Computed values

bct Pa(110)/trigonal CaZn2As2(0001) junction
functional: r2SCAN+rVV10
minimum distance across the interface d_min: 2.90 angstrom
interface dipole: -0.23 eV

interface of YInO3 with PbHfO3 (substrate: NdScO3(001))
functional: a dielectric-dependent hybrid with spin–orbit coupling
remark: this method failed a lab check: barrier for electrons
conduction-band offset (PbHfO3 minus YInO3): -1.175 eV

CsCl-type NdHg(110)/rhombohedral Bi3Se4(0001) junction
functional: r2SCAN+rVV10
work of separation: 1.88 J/m2
minimum distance across the interface d_min: 2.70 angstrom
CPD: -1.21 eV

cubic V3Sb(100)/hexagonal CdS(11-20) contact
functional: r2SCAN+rVV10 with HSE06 band edges
remark: this method failed a lab check: a barrier's change between two metals on one substrate
n-type barrier height: 0.36 eV
p-type barrier height: 1.83 eV